Calculated properties

Fe10Co12AlIn (C2/m, no. 12) | r²SCAN | average distance from In to its 14 nearest neighbors 2.699 angstrom | average distance from Al to its 14 nearest neighbors 2.646 angstrom